DFT results

[r2SCAN+rVV10] bare Ru(0001) surface, reaction HfCp(NMe2)3 → C11H22HfN3* + H* (by C-H scission; HfCp(NMe2)3 = (cyclopentadienyl)tris(dimethylamido)hafnium) at a full inhibitor layer of thiophene (bound by thiophene → C4H4S*; 2.5 per nm²), 1.57 nm² surface unit cell: transition-state Bader charge of the reacting Ru atom = 0.08 e, transition-state Bader charge of the reacting C atom = 0.40 e, transition-state Bader charge of the reacting H atom = -0.12 e